DFT results

PBEsol (partly with r2SCAN force constants) + T-matrix and Boltzmann transport predicts that a nickel-on-silicon substitution (Ni_Si) in 4H-carborundum [#186] (polytype 4H, Si h-site, defect charge -2, spin 2S = 2, no carrier-phonon scattering, N_def = 1×10²⁰ cm⁻³, orientational average) (remark: the same calculation in r2SCAN missed its lab check on dopants that give free carriers; leaves out scattering by the defect's spin or reorientation; from a small supercell, whose images affect the defect strongly; the force constants are rough; sensitive to a small gap between the defect's levels) has a lattice thermal conductivity at 300 K (with only the defect's mass change) of 265 W/(m K).